Relaxed structures from a DFT study of these cases:
- a bilayer of WSSe (Se-W-S from the bottom) on WSSe (S-W-Se from the bottom) in AbA BcB stacking; at +4% biaxial strain, sites lettered from the bottom, anions in capitals
- a bilayer of WSSe (Se-W-S from the bottom) on WSSe (S-W-Se from the bottom) midway between AbA BcB and AbA CaC stacking; at +4% biaxial strain, sites lettered from the bottom, anions in capitals
- a bilayer of WSSe (Se-W-S from the bottom) on WSSe (S-W-Se from the bottom) in AbA AbA stacking; at +4% biaxial strain, sites lettered from the bottom, anions in capitals
- a bilayer of WSSe (Se-W-S from the bottom) on WSSe (S-W-Se from the bottom) sliding from AbA BcB to AbA CaC stacking; at +4% biaxial strain, sites lettered from the bottom, anions in capitals
- a bilayer of WSSe (Se-W-S from the bottom) on WSSe (S-W-Se from the bottom) with its upper layer shifted 1/6 of the cell's long diagonal from AbA AbA stacking; at +4% biaxial strain, sites lettered from the bottom, anions in capitals
- a bilayer of WSSe (Se-W-S from the bottom) on WSSe (S-W-Se from the bottom) with its upper layer shifted 5/12 of the cell's long diagonal from AbA AbA stacking; at +4% biaxial strain, sites lettered from the bottom, anions in capitals

They can include metastable forms, forms that only their symmetry keeps from distorting, and reference structures, such as a clean host or a free molecule. Many lattices were held, and may come from another functional.

A free-standing sheet (1 S, 1 Se and 1 W atoms), relaxed in r2SCAN+rVV10:
3
Lattice="2.9152 -1.6831 0 2.9152 1.6831 0 0 0 18" pbc="T T F"
S 0 0 7.427
W 1.943 0 8.916
Se 0 0 10.573

A free-standing sheet (2 S, 2 Se and 2 W atoms), relaxed in r2SCAN+rVV10:
6
Lattice="2.9152 -1.6831 0 2.9152 1.6831 0 0 0 24" pbc="T T F"
S 0 0 6.9
W 1.943 0 8.39
Se 0 0 10.047
Se 0 0 13.953
W 1.943 0 15.61
S 0 0 17.1

A free-standing sheet (2 S, 2 Se and 2 W atoms), relaxed in r2SCAN+rVV10 with the layers' lateral shift held:
6
Lattice="2.9152 -1.6831 0 2.9152 1.6831 0 0 0 24" pbc="T T F"
S 0.003 0 7.037
W 1.944 0 8.526
Se 5.827 0 10.184
Se 0.975 0 13.816
W 2.915 0 15.474
S 0.969 0 16.963

A free-standing sheet (2 S, 2 Se and 2 W atoms), relaxed in r2SCAN+rVV10:
6
Lattice="2.9152 -1.6831 0 2.9152 1.6831 0 0 0 24" pbc="T T F"
S 0 0 7.215
W 1.943 0 8.705
Se 0 0 10.362
Se 1.943 0 13.639
W 3.887 0 15.295
S 1.943 0 16.785

A free-standing sheet (2 S, 2 Se and 2 W atoms), relaxed in r2SCAN+rVV10 with the layers' lateral shift held:
6
Lattice="2.9152 -1.6831 0 2.9152 1.6831 0 0 0 24" pbc="T T F"
S 5.829 0 7.188
W 1.943 0 8.677
Se 0.001 0 10.335
Se 2.428 0 13.666
W 4.373 0 15.322
S 2.431 0 16.812

A free-standing sheet (2 S, 2 Se and 2 W atoms), relaxed in r2SCAN+rVV10 with the layers' lateral shift held:
6
Lattice="2.9152 -1.6831 0 2.9152 1.6831 0 0 0 24" pbc="T T F"
S 0 0 7.163
W 1.944 0 8.653
Se 0 0 10.31
Se 2.915 0 13.69
W 4.859 0 15.347
S 2.915 0 16.837

A free-standing sheet (1 S, 1 Se and 1 W atoms), relaxed in r2SCAN+rVV10:
3
Lattice="2.8948 -1.6831 0 2.8948 1.6831 0 0 0 18" pbc="T T F"
S 5.789 0 7.423
W 1.931 0 8.917
Se 5.789 0 10.577

A free-standing sheet (1 S, 1 Se and 1 W atoms), relaxed in r2SCAN+rVV10:
3
Lattice="2.9356 -1.6831 0 2.9356 1.6831 0 0 0 18" pbc="T T F"
S 0.001 0 7.431
W 1.956 0 8.917
Se 0.001 0 10.569

A free-standing sheet (1 S, 1 Se and 1 W atoms), relaxed in rev-vdW-DF2:
3
Lattice="2.9124 -1.6815 0 2.9124 1.6815 0 0 0 18" pbc="T T F"
S 0 0 7.413
W 1.942 0 8.913
Se 0 0 10.587

A free-standing sheet (2 S, 2 Se and 2 W atoms), relaxed in rev-vdW-DF2:
6
Lattice="2.9124 -1.6815 0 2.9124 1.6815 0 0 0 24" pbc="T T F"
S 0 0 6.919
W 1.942 0 8.419
Se 0 0 10.095
Se 0 0 13.905
W 1.942 0 15.581
S 0 0 17.081

A free-standing sheet (2 S, 2 Se and 2 W atoms), relaxed in rev-vdW-DF2 with the layers' lateral shift held:
6
Lattice="2.9124 -1.6815 0 2.9124 1.6815 0 0 0 24" pbc="T T F"
S 0.003 0 7.045
W 1.942 0 8.545
Se 5.821 0 10.221
Se 0.974 0 13.779
W 2.912 0 15.455
S 0.968 0 16.955

A free-standing sheet (2 S, 2 Se and 2 W atoms), relaxed in rev-vdW-DF2:
6
Lattice="2.9124 -1.6815 0 2.9124 1.6815 0 0 0 24" pbc="T T F"
S 0 0 7.238
W 1.942 0 8.738
Se 0 0 10.415
Se 1.942 0 13.586
W 3.883 0 15.261
S 1.942 0 16.762

A free-standing sheet (2 S, 2 Se and 2 W atoms), relaxed in rev-vdW-DF2 with the layers' lateral shift held:
6
Lattice="2.9124 -1.6815 0 2.9124 1.6815 0 0 0 24" pbc="T T F"
S 5.823 0 7.203
W 1.941 0 8.704
Se 0.002 0 10.38
Se 2.425 0 13.621
W 4.369 0 15.296
S 2.428 0 16.797

A free-standing sheet (2 S, 2 Se and 2 W atoms), relaxed in rev-vdW-DF2 with the layers' lateral shift held:
6
Lattice="2.9124 -1.6815 0 2.9124 1.6815 0 0 0 24" pbc="T T F"
S 0 0 7.177
W 1.942 0 8.677
Se 0 0 10.353
Se 2.913 0 13.647
W 4.854 0 15.323
S 2.912 0 16.823

A free-standing sheet (1 S, 1 Se and 1 W atoms), relaxed in rev-vdW-DF2:
3
Lattice="2.892 -1.6815 0 2.892 1.6815 0 0 0 18" pbc="T T F"
S 5.783 0 7.409
W 1.929 0 8.913
Se 5.783 0 10.591

A free-standing sheet (1 S, 1 Se and 1 W atoms), relaxed in rev-vdW-DF2:
3
Lattice="2.9328 -1.6815 0 2.9328 1.6815 0 0 0 18" pbc="T T F"
S 0.001 0 7.417
W 1.954 0 8.913
Se 0.001 0 10.583

A free-standing sheet (1 S, 1 Se and 1 W atoms), relaxed in optB86b-vdW:
3
Lattice="2.9105 -1.6804 0 2.9105 1.6804 0 0 0 18" pbc="T T F"
S 0 0 7.412
W 1.94 0 8.913
Se 0 0 10.588

A free-standing sheet (2 S, 2 Se and 2 W atoms), relaxed in optB86b-vdW:
6
Lattice="2.9105 -1.6804 0 2.9105 1.6804 0 0 0 24" pbc="T T F"
S 0 0 6.917
W 1.94 0 8.417
Se 0 0 10.094
Se 0 0 13.906
W 1.94 0 15.583
S 0 0 17.083

A free-standing sheet (2 S, 2 Se and 2 W atoms), relaxed in optB86b-vdW with the layers' lateral shift held:
6
Lattice="2.9105 -1.6804 0 2.9105 1.6804 0 0 0 24" pbc="T T F"
S 0.003 0 7.04
W 1.941 0 8.54
Se 5.818 0 10.217
Se 0.973 0 13.783
W 2.91 0 15.46
S 0.967 0 16.96

A free-standing sheet (2 S, 2 Se and 2 W atoms), relaxed in optB86b-vdW:
6
Lattice="2.9105 -1.6804 0 2.9105 1.6804 0 0 0 24" pbc="T T F"
S 0 0 7.231
W 1.94 0 8.732
Se 0 0 10.409
Se 1.94 0 13.592
W 3.881 0 15.267
S 1.94 0 16.769

A free-standing sheet (2 S, 2 Se and 2 W atoms), relaxed in optB86b-vdW with the layers' lateral shift held:
6
Lattice="2.9105 -1.6804 0 2.9105 1.6804 0 0 0 24" pbc="T T F"
S 5.819 0 7.196
W 1.94 0 8.697
Se 0.002 0 10.374
Se 2.424 0 13.627
W 4.366 0 15.302
S 2.427 0 16.803

A free-standing sheet (2 S, 2 Se and 2 W atoms), relaxed in optB86b-vdW with the layers' lateral shift held:
6
Lattice="2.9105 -1.6804 0 2.9105 1.6804 0 0 0 24" pbc="T T F"
S 0 0 7.171
W 1.94 0 8.671
Se 0 0 10.348
Se 2.911 0 13.652
W 4.851 0 15.329
S 2.91 0 16.829

A free-standing sheet (1 S, 1 Se and 1 W atoms), relaxed in optB86b-vdW:
3
Lattice="2.8901 -1.6804 0 2.8901 1.6804 0 0 0 18" pbc="T T F"
S 5.779 0 7.408
W 1.928 0 8.913
Se 5.78 0 10.592

A free-standing sheet (1 S, 1 Se and 1 W atoms), relaxed in optB86b-vdW:
3
Lattice="2.9309 -1.6804 0 2.9309 1.6804 0 0 0 18" pbc="T T F"
S 0.001 0 7.416
W 1.953 0 8.913
Se 0.001 0 10.584

A free-standing sheet (1 S, 1 Se and 1 W atoms), relaxed in LDA:
3
Lattice="2.8739 -1.6593 0 2.8739 1.6593 0 0 0 18" pbc="T T F"
S 0 0 7.429
W 1.916 0 8.914
Se 0 0 10.571

A free-standing sheet (2 S, 2 Se and 2 W atoms), relaxed in LDA:
6
Lattice="2.8739 -1.6593 0 2.8739 1.6593 0 0 0 24" pbc="T T F"
S 0 0 6.947
W 1.916 0 8.432
Se 0 0 10.09
Se 0 0 13.91
W 1.916 0 15.568
S 0 0 17.053

A free-standing sheet (2 S, 2 Se and 2 W atoms), relaxed in LDA with the layers' lateral shift held:
6
Lattice="2.8739 -1.6593 0 2.8739 1.6593 0 0 0 24" pbc="T T F"
S 0.003 0 7.096
W 1.916 0 8.58
Se 5.745 0 10.239
Se 0.961 0 13.761
W 2.874 0 15.42
S 0.956 0 16.904

A free-standing sheet (2 S, 2 Se and 2 W atoms), relaxed in LDA:
6
Lattice="2.8739 -1.6593 0 2.8739 1.6593 0 0 0 24" pbc="T T F"
S 0 0 7.33
W 1.916 0 8.814
Se 0 0 10.474
Se 1.916 0 13.527
W 3.832 0 15.185
S 1.916 0 16.67

A free-standing sheet (2 S, 2 Se and 2 W atoms), relaxed in LDA with the layers' lateral shift held:
6
Lattice="2.8739 -1.6593 0 2.8739 1.6593 0 0 0 24" pbc="T T F"
S 5.746 0 7.287
W 1.916 0 8.771
Se 0.002 0 10.431
Se 2.394 0 13.57
W 4.311 0 15.229
S 2.396 0 16.713

A free-standing sheet (2 S, 2 Se and 2 W atoms), relaxed in LDA with the layers' lateral shift held:
6
Lattice="2.8739 -1.6593 0 2.8739 1.6593 0 0 0 24" pbc="T T F"
S 0 0 7.256
W 1.916 0 8.741
Se 0 0 10.4
Se 2.874 0 13.6
W 4.79 0 15.259
S 2.874 0 16.744

A free-standing sheet (1 S, 1 Se and 1 W atoms), relaxed in LDA:
3
Lattice="2.8538 -1.6593 0 2.8538 1.6593 0 0 0 18" pbc="T T F"
S 5.707 0 7.425
W 1.904 0 8.914
Se 5.707 0 10.575

A free-standing sheet (1 S, 1 Se and 1 W atoms), relaxed in LDA:
3
Lattice="2.894 -1.6593 0 2.894 1.6593 0 0 0 18" pbc="T T F"
S 0.001 0 7.433
W 1.928 0 8.914
Se 0.001 0 10.567

A free-standing sheet (2 S, 2 Se and 2 W atoms), relaxed in r2SCAN+rVV10 with the layers' lateral shift held:
6
Lattice="2.9152 -1.6831 0 2.9152 1.6831 0 0 0 24" pbc="T T F"
S 2.915 1.68 7.108
W 1.944 -0.001 8.598
Se 2.915 -1.679 10.255
Se 2.915 0.417 13.745
W 4.859 0.421 15.402
S 2.915 0.424 16.892
